Computed values

[CCSD(T)//ωB97X-D3(BJ)] gas-phase dissociative electron attachment e⁻ + GeH2(OMe)2 → GeH2(OMe) + OCH3⁻ (remark: not checked against measurements): thermochemical threshold at 0 K = 2.47 eV
[DD-PBE0 on HSE06 geometries] zinc-blende indium(III) phosphide, P monovacancy, charge 0, spin 1/2, about D2d symmetry, nucleus: P with 4 In at 2.56 to 2.65 Å, 2.65 Å from the atom with the most spin, mean of 4 alike (remark: this charge is never the stable one; a mean over unlike nuclei or directions; the isotropic part lacks core polarization): ³¹P isotropic hyperfine interaction a_iso = -7.07 MHz, dipolar ³¹P hyperfine coupling T (A∥ = A_iso + 2T) = -1.44 MHz
[ωB97M-V//r²SCAN+rVV10] H-precovered 4H-SiC(000-1) surface with bilayer steps, bare only where the reaction needs open sites, reaction NH3(g) → NH2* + H* (dissociative adsorption; NH2 goes to the Si atom and H to the C atom) at an atom of a step's edge and a top atom bonded to it (bare Si and bare C), 2.62 nm² simulation cell (remark: r2SCAN+rVV10 missed its lab check on barriers): activation energy from the adsorbed state = 0.66 eV, transition state energy with respect to the isolated reactants = -0.83 eV, barrier for the reverse reaction = 2.60 eV
[HSE06] polar orthorhombic hafnia (Pca21, #29), substitutional Ti on the Hf site, lowest-energy structure taken separately for each charge (remark: not checked against measurements): formation energy change ΔE_form of the defect in charge state 0 for a -1.5% hydrostatic change in cell volume = -89 meV, formation energy change ΔE_form of the defect in charge state 0 for a +1.5% hydrostatic change in cell volume = 60 meV, E_form(ε_biax = -2%) − E_form(ε_biax = 0), (001) plane, q = 0 = -209 meV, E_form(ε_biax = +2%) − E_form(ε_biax = 0), (001) plane, q = 0 = 35 meV, formation energy relative to the unstrained crystal at -1% strain under [100] uniaxial stress, defect charge 0 = -11 meV, formation energy relative to the unstrained crystal at +1% strain under [100] uniaxial stress, defect charge 0 = -8 meV
[detailed balance with unit sticking on optB88-vdW//rev-vdW-DF2] N2H4 adsorbed on N/Ti-terminated TiN(100) (remark: the same calculation in rev-vdW-DF2 missed its lab check on binding energies): log10(k_d/s⁻¹) for desorption at 200 °C = 5.8, log10(k_d/s⁻¹) for desorption at 300 °C = 7.7, log10(k_d/s⁻¹) for desorption at 400 °C = 9.0
[r²SCAN ΔSCF on r²SCAN+rVV10 geometries] bare monoclinic-phase ZrO2 (-111) substrate, O atom (bonded to H and C, and to Zr of the surface; donating an H bond to O) of intact adsorbed EtOH, adsorbed at an areal density of 0.75/nm² (remark: not checked against measurements): core-level O 1s binding-energy shift (relative to O bonded to H and C in gaseous EtOH) = -1.07 eV, initial-state part of the O 1s shift (relative to O bonded to H and C in gaseous EtOH) = 1.19 eV, final-state (screening) part of the O 1s shift (relative to O bonded to H and C in gaseous EtOH) = -2.26 eV
[ωB97M-V//ωB97X-D3(BJ)] gas-phase dissociative ionization e⁻ + MoMeF3 → MoF3⁺ + CH3 + 2 e⁻ (remark: not checked against measurements): thermochemical threshold at 0 K = 11.79 eV
[r²SCAN+rVV10] initially bare Pt(111), after adsorbing 5.0 Cl per nm², 0.80 nm² cell (remark: r2SCAN+rVV10's magnetism here may be an artefact): mean net atomic charge (Bader) of added Cl with 2 Pt neighbours = -0.32 e, mean bonded Cl-Pt interatomic distance, added Cl attached to 2 Pt = 2.409 Å
[RPBE//rev-vdW-DF2] conversion of adsorbed Ru(acac)3 and adsorbed atomic oxygen into adsorbed Ru(CH3C(O)CHC(CH2)O)(acac)2 and adsorbed OH on Ru(10-11), acac: acetylacetonate (remark: close to its periodic image, so may depend on the cell's size; the barrier may be too low, as DFT didn't follow the whole path): activation energy E_a (reference: reactants adsorbed separately) = 0.90 eV
[HSE06 at r²SCAN's lattice] beta-Si3N4 (P63/m), C on Si's site next to interstitial H, charge -1, Cs symmetry, local vibrational mode: the 3rd highest of 4 found about its light atoms, a bend or wag of H across its bond to C (remark: the defect has a further local mode, which wasn't calculated): harmonic frequency = 1422 cm-1
[ωB97M-V//ωB97X-D3(BJ)] the gas-phase dissociative ionization e⁻ + WCp2 → WCp⁺ + Cp + 2 e⁻ (remark: not checked against measurements; a ground state's spin is unsure): thermochemical threshold at 0 K = 12.25 eV
[transition-state theory on r²SCAN-D4//PBE0-D3(BJ)] gas-phase reaction WCl5 + H2 → WHCl4 + HCl (remark: not checked against measurements; spin-orbit coupling is treated only roughly): log10 of the pseudo-first-order rate constant in s⁻¹ at 100 Pa of co-reactant and 200 °C = -7.3, log10 of the pseudo-first-order rate constant in s⁻¹ at 100 Pa of co-reactant and 300 °C = -5.3, log10 of the pseudo-first-order rate constant in s⁻¹ at 100 Pa of co-reactant and 400 °C = -3.9
[rev-vdW-DF2] the reaction SiHCl3* → SiHCl2* + Cl* on Cu(111) (remark: not checked against measurements): Δ_rE for separately adsorbed species = -0.55 eV
[HSE06 (relaxed in HSE06)] H interstitial in 5:1:3 (In:Ga:Zn) amorphous In-Ga-Zn oxide, electron chemical potential at the CBM, ½H2 as the reservoir (remark: a learned potential made the glass; not checked against measurements): standard deviation of the defect formation energy across sites (q = +1) = 0.26 eV, std. dev. of ΔE_f among defect sites (charge state -1, only hydride sites kept at -1) = 0.21 eV
[ωB97X-D3(BJ)] gaseous SnFBr⁺, doublet, cation of: bromofluorotin: Sn partial atomic charge (Hirshfeld) = 1.01 e, F partial atomic charge (Hirshfeld) = -0.19 e, Br partial atomic charge (Hirshfeld) = 0.17 e, unpaired spin population on tin from Hirshfeld analysis = 0.50, unpaired spin population on fluorine from Hirshfeld analysis = 0.12, unpaired spin population on bromine from Hirshfeld analysis = 0.38
[r²SCAN] H interstitial in 1:1:2 (In:Ga:Zn) amorphous In-Ga-Zn oxide, H bound to Zn/Ga at 1.65/1.73 Å, q = -1, no O closer to H than the one at 2.43 Å (remark: a learned potential made the glass; this method's wavenumbers just missed their lab check): highest harmonic vibrational frequency of H = 1684 cm-1, H Bader charge = -0.44 e
[ωB97X-D3(BJ)] reactant complex of the gas-phase oxidative addition Ir(C2H4)(acac) + H2O → IrH(C2H4)(acac)(OH), singlet; acac: acetylacetonate: entropy change from the isolated reactants at 298 K and 1 bar = -143.9 J/(mol K), Hirshfeld partial charge summed over the first reactant's atoms = -0.24 e
[transition-state theory with Eckart tunneling on ωB97M-V//ωB97X-D3(BJ)] the gas-phase reaction MoO2Br2 + Si(OH)(OSiH3)3 → MoO2(OH)Br + SiBr(OSiH3)3, second reactant: a molecular model of a lone silanol; surface modeled: silica (remark: not checked against measurements): log10 of the high-pressure-limit rate constant (cm³ molecule⁻¹ s⁻¹) at 100 °C = -28.1, log10 of the high-pressure-limit rate constant (cm³ molecule⁻¹ s⁻¹) at 200 °C = -25.8, log10 of the high-pressure-limit rate constant (cm³ molecule⁻¹ s⁻¹) at 300 °C = -24.3, log10 of the high-pressure-limit rate constant (cm³ molecule⁻¹ s⁻¹) at 400 °C = -23.1
[binary-encounter-Bethe (BEB) theory on Hartree-Fock orbitals with an ωB97M-V threshold] gaseous GeMe3(OPh), name: trimethyl(phenoxy)germane (remark: not checked against measurements): total electron impact ionisation cross-section at 10 eV = 0.537 Å², total electron impact ionisation cross-section at 12 eV = 1.43 Å², total electron impact ionisation cross-section at 15 eV = 3.44 Å², total electron impact ionisation cross-section at 20 eV = 8.78 Å², total electron impact ionisation cross-section at 30 eV = 16.9 Å², total electron impact ionisation cross-section at 50 eV = 23.8 Å²
[HSE06 on r²SCAN geometries] InGaZnO4 in the amorphous phase, O atom (bonded to 2 Ga and 1 Zn at 1.80 to 1.92 Å), melt-quench model no. 1, without defects (remark: such values missed their lab check; a learned potential made the glass): ¹⁷O quadrupole coupling constant (C_Q) = 3.88 MHz
[rev-vdW-DF2] the reaction Mo(C2H5)Br3* → Mo(C2H4)Br3* + H* on Mo(110) (remark: this method missed its lab check): E_a from the adsorbed reactant = 0.60 eV
[r²SCAN] interstitial In in amorphous Si3N4, midgap Fermi level (remark: not checked against measurements; a learned potential made the glass; the guest binds to a flaw of the glass in some cells): energetically favoured charge state = 1 e
[PBE0-D3(BJ)] gaseous [InCl2(OMe)]2: dipole moment μ = 0.02 D, highest occupied molecular orbital (HOMO) energy = -9.15 eV, calculated HOMO-LUMO energy gap = 6.64 eV, E_ZPE = 234.1 kJ/mol, standard entropy S° at 298 K = 570 J/(mol K), calculated harmonic wavenumber of the strongest IR absorption band = 1067 cm-1
[HSE06 (relaxed in HSE06)] F occupying the oxygen site in amorphous 3:1:1 In-Ga-Zn oxide, O site with Ga–O = 2.00 Å and In–O = 2.19, 2.32, 2.34 Å before defect formation (remark: a learned potential made the glass; not checked against measurements; one site in one model): reaction energy for filling the oxygen vacancy with ½F2 (charge state 0 → +1, Fermi level at the CBM, negative if favorable) = -5.38 eV, reaction energy for filling the oxygen vacancy with ½F2 (charge state +2 → +1, Fermi level at the CBM, negative if favorable) = -4.73 eV